DFT results

## ordered Ta0.5Nb0.5Te4(100) surface (space group P422), 19.4 Å film
LDA results
remark: doubtful: it includes the strain energy of another functional's geometry
surface energy: 0.22 J/m2

## Mn3As2(010) surface (space group C2/m), 6.9 Å film
PBEsol results
surface energy: 1.39 J/m2

## alpha-Ga2O3 (space group R-3c), (0001) surface, 6.7 Å film
PBEsol results
surface energy: 1.02 J/m2

## ZrNb3(010) surface (space group Cmmm), 4.8 Å film
ADP (force field) results
surface energy: 1.21 J/m2

## elemental gallium (Ga) (space group Cmce), (010) slab, 19.1 Å film
LDA results
remark: doubtful: it includes the strain energy of another functional's geometry
surface energy: 1.22 J/m2
experimental value: Ga (Cmce): mean surface energy 0.77 J/m² (293 K)

## ScCoSi(010) surface (space group Pnma), 7.9 Å film
PBEsol results
remark: doubtful: it includes the strain energy of another functional's geometry
surface energy: 2.29 J/m2

## CdZn2Te3(100) surface (space group I-4m2), 8.8 Å film
MACE-MPA-0 (machine-learned potential) results
surface energy: 0.17 J/m2

## alpha-cristobalite GeO2 (space group P41212), (001) surface, 11.0 Å film
MACE-MPA-0 (machine-learned potential) results
surface energy: 1.34 J/m2

## VGeSn(010) surface (space group Fdd2), 6.7 Å film
PBEsol results
remark: doubtful
surface energy: 1.23 J/m2

## LaAu(010) surface (space group Cmcm), 22.7 Å film
PW91 results
remark: doubtful: it includes the strain energy of another functional's geometry
surface energy: 0.70 J/m2

## TiVO4(100) surface (space group Cmmm), 13.0 Å film
PET-OMat-S (machine-learned potential) results
surface energy: 0.28 J/m2

## aluminium nitride (AlN), (10-10) slab, 10.8 Å film
PBE results
surface energy: 2.12 J/m2

## Ga3PAs2 (space group Pmn21), (100) surface, 4.0 Å film
PBEsol+D3(BJ) results
remark: doubtful: it includes the strain energy of another functional's geometry
surface energy: 0.87 J/m2

## CoNiSi2(010) surface (space group Pmc21), 11.7 Å film
r2SCAN results
remark: doubtful: it includes the strain energy of another functional's geometry
surface energy: 3.20 J/m2

## HfSn3O8 (space group Cmmm), (010) surface, 6.9 Å film
PBE results
surface energy: 0.90 J/m2

## C2Si(11-20) surface (space group P3m1), 5.9 Å film
SCAN results
remark: doubtful: it includes the strain energy of another functional's geometry
surface energy: 1.60 J/m2